{"compound": "AuLuSSe", "space_group": "R-3m, no. 166", "method": "r2SCAN+D4", "hole effective mass mh* harmonically averaged over directions [m_e]": 0.899}
{"compound": "Cs4STe", "space_group": "R-3m", "method": "TASK", "remark": "doubtful", "hole effective mass mh* harmonically averaged over directions [m_e]": 3.118}
{"compound": "GeSi9", "space_group": "R3m, no. 160", "method": "DFT-PBEsol", "hole effective mass mh* harmonically averaged over directions [m_e]": 0.205}
{"compound": "BaZrV2O8", "space_group": "P-3m1", "method": "BEEF-vdW", "remark": "doubtful", "hole effective mass mh* harmonically averaged over directions [m_e]": 2.263}